Formula & Symmetry & Case & Functional & Remark & Result \\
\hline
Cu$_2$ZnSnSe$_3$Te & Cm & +2.4% biaxial strain in the (001) plane & GGA-PBEsol & - & average volume per atom 24 Å^3/atom \\
CsK2I3 & P-3m1 & - & DFT-LDA & - & average electron effective mass 0.32 m_0 \\
In2MnCdF6 & Fm-3m & - & OFR2 & not the ground state; doubtful & hole effective mass (harmonic mean over directions) 1.889 m_0 \\
H$_2$InI$_3$Br$_2$ & P1 & - & rVV10 & doubtful & hole effective mass (harmonic mean over directions) 1.877 m_0 \\
Ca$_2$InSbO$_6$ & C2/m & - & r2SCAN meta-GGA & - & minimum distance from O to its nearest neighbors 1.978 Å; distance from oxygen to the furthest atom in its first coordination sphere 2.426 Å \\
silver tin phosphide (AgSnP) & R3m & - & HSE06 hybrid DFT & without LO-TO splitting & highest phonon wavenumber at q = 0 (without LO–TO splitting) 381 cm-1 \\
Cs2N3Br & P4/mbm & - & HSE06 hybrid DFT & - & unit-cell edge length a 6.416 Å; c-axis length 8.363 Å; density 3.740 g/cc; mean nearest-neighbour (NN) spacing 2.318 Å \\
lanthanum copper oxide (LaCuO$_2$) & P6$_3$/mmc & +0.5% biaxial strain in the (0001) plane & r2SCAN meta-GGA & - & min. optical phonon freq. at Γ (imag. as negative) 35.25 cm-1; lattice thermal conductivity at 300 K, averaged over x, y and z 12.38 W m-1 K-1; κ$_{ph}$(300 K) perpendicular to the c axis 11.71 W m-1 K-1; lattice thermal conductivity parallel to c (300 K) 13.71 W m-1 K-1; isotropic average of the lattice thermal conductivity tensor at 300 K in the absence of isotopic disorder 12.43 W m-1 K-1 \\